Zn on Hf's site near the interface of amorphous HfO2 on amorphous InGa3Zn2O8, 0.9 Å into the amorphous HfO2 from interface 2, at a site bonded to 6 O by hybrid DFT (HSE06) (remark: one site in one model; a metastable level; this method missed its lab check) -> transition level above valence band of amorphous InGa3Zn2O8 (-1/-2) 1.33 eV, transition level below conduction band of amorphous InGa3Zn2O8 (-1/-2) 1.53 eV, transition level above valence band of amorphous HfO2 (-1/-2) 1.26 eV, transition level below conduction band of amorphous HfO2 (-1/-2) 4.30 eV
interstitial In near the interface of amorphous Al2O3 on amorphous InGa3Zn2O8, 2.8 Å into the amorphous InGa3Zn2O8 from interface 1, bonded to 6 O at charge +3, bonded to 1 Ga + 3 O at charge +1 by HISS (remark: one site in one model; the glass itself may hold the carrier; includes a wider rearrangement of the stack; not converged with the cell's size; the same calculation in HSE06 missed its lab check) -> transition level above valence band of amorphous InGa3Zn2O8 (+3/+1) 3.43 eV